First-principles data

- CuRbS in I4/mmm, no. 139, I4/mmm before relaxation: r2SCAN+D4 ε(0) 5.8
- ordered In$_2$Sb$_{0.5}$P$_{0.5}$Bi in I$\bar{4}$, no. 82, biaxially strained by +3% in the (001) plane, cell otherwise fixed: MACE-MPA-0 (machine-learned potential) softest optical mode frequency at q = 0 (negative if unstable) 37.58 1/cm
- ordered ScAl$_{0.75}$In$_{0.25}$O$_3$ in P$\bar{1}$, no. 2: HSE06 mass per unit volume 4.741 g cm⁻³, mean NN distance 1.932 Å, lattice parameter along the a axis 4.982 Å, unit-cell parameter b 5.289 Å, unit-cell edge length c 7.546 Å, mean separation ⟨d⟩ between aluminum and its 6 closest neighbors 1.925 Å
- V$_5$W$_4$ in P$\bar{3}$m1, no. 164: LDA cell volume per atom 13.7 A^3/atom
- Mn$_4$TaZr in F$\bar{4}$3m, no. 216: PBEsol E$_{form}$ -0.22 eV/atom
- ordered RbLiTe$_{0.75}$Se$_{0.25}$ in I4mm, no. 107: r2SCAN electron effective mass 0.27 m0
- CoRuSi$_2$Zr in I$\bar{4}$m2, no. 119: LAK E$_{form}$ -0.70 eV/atom
- rhombohedral BaO$_3$Ti in R3m, no. 160, uniaxially strained by +0.5% along [11$\bar{2}$0]: evGW0@r2SCAN calculated smallest valence-to-conduction band gap at the same k-point 4.653 eV; vs experimental value: unstrained BaO3Ti (tetragonal, P4mm): smallest direct gap 3.05 eV (single crystal, 298 K, from k^2 extrapolation, optical absorption edge)
- A15 AlV$_3$: HSE12 (remark: doubtful) total magnetic moment per atom 0.51 μB/atom
- ordered InSe$_{0.75}$S$_{0.25}$ in R3m, no. 160, pressurized to 2 GPa: rVV10 softest optical mode frequency at q = 0 (negative if unstable) 26.55 1/cm
- Ti5S4 in I4/m: PBEsol E$_{form}$ -1.42 eV/atom
- Ag$_3$BaLu$_2$ in P4/mmm, no. 123: r2SCAN D(E) averaged from about 0.2 eV below to about 0.2 eV above E$_F$ 0.579 states/eV per atom, intraband plasma frequency ω$_p$ (isotropic average) 4.558 eV, ħω_p,ab 5.244 eV, ω$_p$ ∥ c 2.708 eV, product of resistivity and electron mean free path, averaged over directions 14.52 10⁻¹⁶ Ω m², basal-plane ρλ 11.50 10⁻¹⁶ Ω m²
- LaOSe$_2$Tl in Aem2, no. 39: optB86b-vdW (remark: doubtful: it includes the strain energy of another functional's geometry) E$_{form}$ -1.71 eV/atom
- Ag$_3$AlIn$_2$Pd$_3$Pt$_3$ in Cmm2, no. 35: HSE06 calculated band gap 0.00 eV
- Al$_2$C$_2$Sr in P$\bar{3}$m1, no. 164, +2.4% equibiaxial strain in (0001): PET-OMat-S (machine-learned potential) E$_{strained}$ − E$_{unstrained}$ 12.84 meV atom⁻¹, mean in-plane stress σ$_∥$ (positive = tensile) 5.592 GPa
- Br$_6$RbV in C2/m, no. 12, same cell size and shape as CsVBr$_6$: r2SCAN softest optical mode frequency at q = 0 (negative if unstable) 24.64 1/cm
- NaSSeY in Cmmm, no. 65: HSE06 cell volume per atom 23.9 A^3/atom
- CuW$_3$ in Pm$\bar{3}$n, no. 223, same cell size and shape as W$_3$Al: r2SCAN calculated band gap 0.00 eV
- Hf2NiGa3 in R-3m: PBEsol+DMFT largest local d moment surviving at long times in the paramagnet 0.096 μ_B, highest instantaneous on-site magnetic moment of the d electrons 1.027 μ_B, quasiparticle mass enhancement 1.096
- Ca$_2$ISb in R$\bar{3}$m, no. 166, same cell size and shape as Pb$_2$SbI: HSE06 calculated band gap 1.89 eV
- AsGe$_2$Hg$_2$N$_3$ in C2, no. 5: HSE06 cell volume per atom 16.6 A^3/atom
- η-N$_2$Ti$_3$ in R$\bar{3}$m, no. 166, pressurized to 10 GPa: MACE-MPA-0 (machine-learned potential) (remark: without LO-TO splitting) highest-frequency Γ mode without LO–TO splitting 573 1/cm
- half-Heusler RuSbTa, uniaxially strained by +3.6% along [001]: r2SCAN E$_{strained}$ − E$_{unstrained}$ 14.76 meV atom⁻¹, uniaxial normal stress (compression negative) 6.741 GPa
- CHfInSc$_2$ in P4/mmm, no. 123, uniaxially strained by +1% along [110]: r2SCAN+rVV10 D(E) averaged from about 0.2 eV below to about 0.2 eV above E$_F$ 0.393 states/eV per atom
- NbZn2Ga in P4/mmm, -2.25% uniaxial strain along [100], other dimensions held: HSE06 (remark: without LO-TO splitting) highest-frequency Γ mode without LO–TO splitting 264 1/cm
- AlCaSi in Cmcm, no. 63: PBEsol compression modulus 65 GPa
- Br$_5$ClCs$_2$Zr in Cm, no. 8: WC calculated band gap 2.77 eV
- Hf$_2$RhTa$_3$ in R$\bar{3}$m, no. 166: PBEsol D(E) averaged from about 0.2 eV below to about 0.2 eV above E$_F$ 0.480 states/eV per atom, arithmetic mean of the Voigt and Reuss shear moduli 77.66 GPa, polycrystalline Young's modulus (Hill) 204.7 GPa, C11 282.3 GPa, C12 116.8 GPa, C13 149.0 GPa
- NaRhSe$_2$ in P$\bar{3}$m1, no. 164: MS2 harmonic mean of the directional hole effective masses 1.710 m0
- Br$_6$Na$_2$Ru in R$\bar{3}$, no. 148: rVV10 cell volume per atom 27.5 A^3/atom
- Zn2F3I in Cm: LDA (remark: doubtful) harmonic mean of the directional hole effective masses 1.333 m0
- NSc$_2$Si$_2$Y$_2$ in I4/mmm, no. 139: PET-OMat-S (machine-learned potential) C44 44.29 GPa, ν$_H$ 0.238, aggregate compressional wave velocity V$_P$ 6.533 km s⁻¹, transverse acoustic velocity v$_T$ in polycrystalline form 3.832 km s⁻¹, Debye temperature derived from elastic moduli 467.5 K